Simulation summary

Experimentally, GeO2 (amorphous) has an optical gap of 5.63 eV. At the HSE06 level, GeO2 in Ibam shows a calculated band gap of 5.3 eV.